First-principles data

1. rhombohedral Ta₂CSe₂ in R-3m, No. 166: LDA+SOC electronic DOS in a window of about ±0.2 eV centered on the Fermi energy 0.200 states/eV per atom